Computed values

crystal, symmetry, system, theory, remark, result
HfPtNiIn(110) surface, F-43m, 6.8 Å thick layer, DFT-HSE06, -, density of states within about 0.2 eV of the Fermi level 0.377 states/eV per atom
Ti5IrGa2(100) surface, I4/mmm, 11.3 Å thick layer, r2SCAN+D3(BJ), -, density of states within about 0.2 eV of the Fermi level 0.981 states/eV per atom
PdAuAl4, P4/mmm, -, DFT-PBEsol, -, density of states within about 0.2 eV of the Fermi level 0.348 states/eV per atom; shear modulus (Hill average) 36.65 GPa; Young's modulus (Hill average) 99.54 GPa; elastic constant C11 164.4 GPa; elastic constant C12 84.86 GPa; elastic constant C13 100.5 GPa
TaCo2B4, Immm, -, v2-sregTM, -, density of states within about 0.2 eV of the Fermi level 0.274 states/eV per atom
ScSe5, Cmcm, "sheet, 2 ML", DFT (LDA), doubtful, density of states within about 0.2 eV of the Fermi level 0.350 states/eV per atom
RhCu, I41/amd, "(001) surface, 11.1 Å film", DFT (LDA), -, density of states within about 0.2 eV of the Fermi level 1.586 states/eV per atom
Sc5CoAg4, P4/mmm, -, DFT (LDA), -, density of states within about 0.2 eV of the Fermi level 0.904 states/eV per atom; largest spin moment on one atom 0.000 μB
Y3Te2Se, I4/mmm, -, DFT (LDA), -, density of states within about 0.2 eV of the Fermi level 0.518 states/eV per atom